Computed values

Crystal, Method, Remark, Result
monoclinic HfO2 (10-1)/BiTaO4 (110) heterojunction, r²SCAN+rVV10 with HSE06 band edges, -, hole barrier from HfO2 into BiTaO4 -0.199 eV; electron barrier from BiTaO4 into HfO2 1.25 eV
P4/nmm BiOCl(001) on Pnma PbCl2(100), r²SCAN+rVV10 with HSE06 band edges, -, hole barrier from BiOCl into PbCl2 0.103 eV; electron barrier from PbCl2 into BiOCl -0.792 eV
BiOF (001)/4H SiC (11-20) heterojunction, r²SCAN+rVV10 with HSE06 band edges, -, hole barrier from BiOF into SiC -2.83 eV; electron barrier from SiC into BiOF -1.77 eV
Fm-3m SrO(100) on Pmc21 ScAlN2(010) [wurtzite (10-10)], r²SCAN+rVV10 with HSE06 band edges, -, hole barrier from SrO into ScAlN2 -2.09 eV; electron barrier from ScAlN2 into SrO -1.52 eV
LaTaO4 (001)/GdTaO4 (001) heterojunction, r²SCAN+rVV10 with HSE06 band edges, 4f levels left out, hole barrier from LaTaO4 into GdTaO4 0.476 eV; electron barrier from GdTaO4 into LaTaO4 -0.128 eV
ScAlO3 (001)/CaGeN2 (100) heterojunction, r²SCAN+rVV10 with HSE06 band edges, -, hole barrier from ScAlO3 into CaGeN2 -1.81 eV; electron barrier from CaGeN2 into ScAlO3 0.712 eV
PbSe (111)/GeSb2Te4 (0001) heterojunction, r²SCAN+rVV10 with HSE06 band edges, -, hole barrier from PbSe into GeSb2Te4 0.391 eV; electron barrier from GeSb2Te4 into PbSe 0.474 eV
Pm-3m KMgF3(100) on Fd-3m CoAl2O4(100), r²SCAN+rVV10 with HSE06 band edges, -, hole barrier from KMgF3 into CoAl2O4 -4.25 eV; electron barrier from CoAl2O4 into KMgF3 0.458 eV